| crystal | case | theory | remark | fraction of the band's vibrational character from the assigned motion [%] |
|---|---|---|---|---|
| (101) surface of α-cristobalite SiO2 with 4.9 Q³ silanols/nm² | band of the bend of OH bonded to Si (mixed with the motion of the slab's own bonds; the lower in wavenumber of 2 such; one mode per cell) at the reacting site before the step O-SiH2I* + H2O → O-SiH2(OH)* + HI (earlier: SiH2I2 binds at O-H and loses I as HI), in-plane cell area of 1.6 nm² | r2SCAN+rVV10 | less sure, as it couples to atoms that were held | 55 |
| (0001) surface of β-Si3N4 bearing 6.0 NH2 and 6.0 NH per square nanometer | band of the Hf-N stretch of N bonded to two C and Hf (mixed with the torsion of CH3 bonded to N; one mode per cell) at the reacting site after the step N-H* + HfCp(NMe2)3 → N-Hf(C5H5)(NMe2)2* + HNMe2, in-plane cell area of 1.5 nm² | r2SCAN+rVV10 | the product may have lower forms; less sure, as it couples to atoms that were held | 43 |
| H-terminated Ge(100)-(2×1) (one H per dimer atom) | band of the torsion of CH3 bonded to N (mixed with the skeletal bend at Hf bonded to Ge and three N; 3 modes per cell) at the reacting site after the step Ge-H* + Hf(NMe2)4 → Ge-Hf(NMe2)3* + HNMe2, in-plane cell area of 1.3 nm² | r2SCAN+rVV10 | the product may have lower forms | 64 |
| bare monoclinic HfO2(-111) | band of the antisymmetric deformation of CH3 bonded to N (mixed with the umbrella of CH3 bonded to N; the higher in wavenumber of 2 such; 2 modes per cell) at the reacting site after the step SiMe3(NMe2) → SiMe3* + NMe2*, 1.3 nm² cell | r2SCAN+rVV10 | the product may have lower forms | 70 |
| (10-10) face of AlN whose topmost Al atoms each carry one NH2 and whose topmost N atoms each carry one H | band of the rock of NH2 bonded to Al (the higher in wavenumber of 2 such; one mode per cell) at the reacting site after the step N-H* + Hf(NMe2)4 → N-Hf(NMe2)3* + HNMe2, in-plane cell area of 0.9 nm² | r2SCAN+rVV10 | noisy force constants; the product may have lower forms; less sure, as it couples to atoms that were held | 71 |
| hydroxylated α-Al2O3(0001) slab bearing 15.3 bridging OH per square nanometer of surface | band of the Mo-F stretch of F bonded to Mo (mixed with the bend of OH bonded to two Al; the lower in wavenumber of 2 such; one mode per cell) at the reacting site before the step O-H* + O-MoF5* → (O)2MoF4* + HF (earlier: MoF6 binds at O-H and loses F as HF), in-plane cell area of 1.4 nm² | r2SCAN+rVV10 | less sure, as it couples to atoms that were held | 45 |
| otherwise hydrogen-covered silicon (110) face | band of the bend of SiH bonded to three Si (mixed with the twist of SiH2 bonded to C and Si; 5 modes per cell) at the reacting site before the step SiH2CH3* → SiH* + CH4(g) (at two bonded surface atoms (Si-SiH2CH3 and Si-H)), in-plane cell area of 1.3 nm² | r2SCAN+rVV10 | - | 77 |
| Ru(0001) with no preadsorbed species | band of the torsion of CH3 bonded to Ru and Si (2 modes per cell) at the reacting site before the step Cl* + SiMe3* → SiMe3Cl (earlier: SiMe3Cl dissociates at its bond to Cl), in-plane cell area of 1.0 nm² | r2SCAN+rVV10 | - | 50 |
| hydroxylated wz-ZnO(0001) with 5.6 OH per nm² in bridging positions | band of the bend of OH bonded to three Zn (mixed with the bend of OH bonded to Mo and Zn; the lower in wavenumber of 2 such; one mode per cell) at the reacting site after the step O-H* + MoO2Cl2 → O-MoO2Cl* + HCl, in-plane cell area of 1.1 nm² | r2SCAN+rVV10 | the slab has an unscreened polarization field; the product may have lower forms | 56 |